| Compound | System | Method | Remark | Result |
|---|---|---|---|---|
| Ag–Re pair (neutral atoms, isolated) | lowest-energy state found, zero impact parameter, as a function of c.m. collision energy | scalar-relativistic MP2 | not checked against measurements; lacks spin-orbit coupling, which matters here | distance of closest approach r0 at E = 1 eV 2.113 Å; distance of closest approach r0 at E = 3 eV 1.974 Å; distance of closest approach r0 at E = 10 eV 1.746 Å; distance of closest approach r0 at E = 30 eV 1.486 Å; distance of closest approach r0 at E = 100 eV 1.206 Å |
| Be–Sc pair (neutral atoms, isolated) | lowest-energy state found, zero impact parameter, as a function of c.m. collision energy | scalar-relativistic MP2 | not checked against measurements | distance of closest approach r0 at E = 30 eV 0.950 Å; distance of closest approach r0 at E = 100 eV 0.692 Å; distance of closest approach r0 at E = 300 eV 0.460 Å; distance of closest approach r0 at E = 1000 eV 0.2815 Å; distance of closest approach r0 at E = 3000 eV 0.1595 Å |
| F–Ga pair (neutral atoms, isolated) | lowest-energy state found, zero impact parameter, as a function of c.m. collision energy | scalar-relativistic MP2 | not checked against measurements | distance of closest approach r0 at E = 1 eV 1.288 Å; distance of closest approach r0 at E = 3 eV 1.251 Å; distance of closest approach r0 at E = 10 eV 1.161 Å; distance of closest approach r0 at E = 30 eV 1.022 Å; distance of closest approach r0 at E = 100 eV 0.821 Å; distance of closest approach r0 at E = 300 eV 0.604 Å |
| In–Ta pair (neutral atoms, isolated) | lowest-energy state found, zero impact parameter, as a function of c.m. collision energy | scalar-relativistic MP2 | not checked against measurements; lacks spin-orbit coupling, which matters here | distance of closest approach r0 at E = 1 eV 2.107 Å; distance of closest approach r0 at E = 3 eV 1.985 Å; distance of closest approach r0 at E = 10 eV 1.772 Å; distance of closest approach r0 at E = 30 eV 1.523 Å; distance of closest approach r0 at E = 100 eV 1.228 Å |
| Ar–Se pair (neutral atoms, isolated) | lowest-energy state found, zero impact parameter, as a function of c.m. collision energy | scalar-relativistic LDA | not checked against measurements | distance of closest approach r0 at E = 1 eV 2.051 Å; distance of closest approach r0 at E = 3 eV 1.805 Å; distance of closest approach r0 at E = 10 eV 1.547 Å; distance of closest approach r0 at E = 30 eV 1.304 Å; distance of closest approach r0 at E = 100 eV 1.027 Å; distance of closest approach r0 at E = 300 eV 0.762 Å |
| Li–Rh pair (neutral atoms, isolated) | lowest-energy state found, zero impact parameter, as a function of c.m. collision energy | scalar-relativistic r²SCAN | not checked against measurements | distance of closest approach r0 at E = 1 eV 1.536 Å; distance of closest approach r0 at E = 3 eV 1.382 Å; distance of closest approach r0 at E = 10 eV 1.143 Å; distance of closest approach r0 at E = 30 eV 0.933 Å; distance of closest approach r0 at E = 100 eV 0.697 Å; distance of closest approach r0 at E = 300 eV 0.4975 Å |
| S–Ag pair (neutral atoms, isolated) | lowest-energy state found, zero impact parameter, as a function of c.m. collision energy | scalar-relativistic ωB97M-V | not checked against measurements | distance of closest approach r0 at E = 1 eV 1.758 Å; distance of closest approach r0 at E = 3 eV 1.671 Å; distance of closest approach r0 at E = 10 eV 1.495 Å; distance of closest approach r0 at E = 30 eV 1.274 Å; distance of closest approach r0 at E = 100 eV 1.013 Å; distance of closest approach r0 at E = 300 eV 0.794 Å |
| an isolated pair of neutral B and K atoms | lowest electronic state found, head-on collision, by centre-of-mass energy | scalar-relativistic Hartree-Fock | not checked against measurements | distance of closest approach r0 at E = 1 eV 2.026 Å; distance of closest approach r0 at E = 3 eV 1.740 Å; distance of closest approach r0 at E = 10 eV 1.316 Å; distance of closest approach r0 at E = 30 eV 1.009 Å; distance of closest approach r0 at E = 100 eV 0.739 Å; distance of closest approach r0 at E = 300 eV 0.4928 Å |
| Mg–Ta pair (neutral atoms, isolated) | lowest-energy state found, zero impact parameter, as a function of c.m. collision energy | scalar-relativistic MP2 | not checked against measurements; lacks spin-orbit coupling, which matters here | distance of closest approach r0 at E = 3 eV 1.989 Å; distance of closest approach r0 at E = 10 eV 1.637 Å; distance of closest approach r0 at E = 30 eV 1.314 Å; distance of closest approach r0 at E = 100 eV 1.016 Å |
| Cl–Br pair (neutral atoms, isolated) | lowest-energy state found, zero impact parameter, as a function of c.m. collision energy | scalar-relativistic PBE0 | not checked against measurements | distance of closest approach r0 at E = 1 eV 1.704 Å; distance of closest approach r0 at E = 3 eV 1.632 Å; distance of closest approach r0 at E = 10 eV 1.482 Å; distance of closest approach r0 at E = 30 eV 1.285 Å; distance of closest approach r0 at E = 100 eV 1.026 Å; distance of closest approach r0 at E = 300 eV 0.762 Å |
| Mg–Cl pair (neutral atoms, isolated) | lowest-energy state found, zero impact parameter, as a function of c.m. collision energy | scalar-relativistic Hartree-Fock | not checked against measurements | distance of closest approach r0 at E = 1000 eV 0.4003 Å; distance of closest approach r0 at E = 3000 eV 0.2419 Å |
| an isolated pair of neutral Mo and Xe atoms | lowest electronic state found, head-on collision, by centre-of-mass energy | scalar-relativistic Hartree-Fock | not checked against measurements | distance of closest approach r0 at E = 1000 eV 0.716 Å; distance of closest approach r0 at E = 3000 eV 0.512 Å |